[r2SCAN+rVV10] AlN(10-10), with one NH2 on each top Al and one H on each top N, band of the C-H stretch of CH3 bonded to N (the highest in wavenumber of 3 such; one mode per cell) at the reacting site after the step N-H* + Hf(NEtMe)4 → N-Hf(NEtMe)3* + HNEtMe, 0.9 nm² cell (remark: noisy force constants; the product may have lower forms): bond-projected interatomic force constant in Cartesian coordinates = 30.7 eV/Å²